formula  space group  system  method  remark  result
NaAuF4  I4/mcm  Mg substituting for Au, 1 in 4  PBE  doubtful: the moment doesn't fit the electron count, so bands are partly filled on this k-mesh  total magnetic moment per cell 0.694 μ_B; largest local spin magnetic moment μ_spin 0.161 μ_B
rock-salt PbSe  Fm-3m  neutral Se vacancy, 32-atom cell  PBE  doubtful: the moment doesn't fit the electron count, so bands are partly filled on this k-mesh  total magnetic moment per cell 0.750 μ_B; largest local spin magnetic moment μ_spin 0.037 μ_B
Ni₃Co₃FeMn  R3̄m  Fe_Mn×, 32-atom cell  PBEsol  doubtful  total magnetic moment per cell 48.62 μ_B
β-silicon nitride  P6₃/m  V_N× (site 2 of 2), 42-atom cell  r2SCAN  -  total magnetic moment per cell 1 μ_B; largest local spin magnetic moment μ_spin 0.052 μ_B
ordered In₀.₆Al₀.₄P  Imm2  V_Al×, 30-atom cell  PBE+D3  doubtful: the moment doesn't fit the electron count, so bands are partly filled on this k-mesh  total magnetic moment per cell 1.338 μ_B; largest local spin magnetic moment μ_spin 0.380 μ_B
GaBAsSb  R3m  V_Sb×, 28-atom cell  PBE  -  total magnetic moment per cell 0.999 μ_B; largest local spin magnetic moment μ_spin 0.107 μ_B
spinel cobalt(II,III) oxide  -  Nᵢ×, 28-atom cell  PBE  -  total magnetic moment per cell 0.934 μ_B; largest local spin magnetic moment μ_spin 2.339 μ_B
rock salt lithium hydride  -  Pb_Li, 1 in 27  TASK  -  total magnetic moment per cell 1 μ_B; largest local spin magnetic moment μ_spin 0.153 μ_B